First-principles data

Cr6O11 [P-1], element: O
functional: r²SCAN, harmonic
RMS displacement of O along one axis at 298 K (r2SCAN): 0.065 Å

strontium indate (SrIn2O4) [P21/c, no. 14], element: O
functional: r²SCAN, harmonic
RMS displacement of O along one axis at 298 K (r2SCAN): 0.099 Å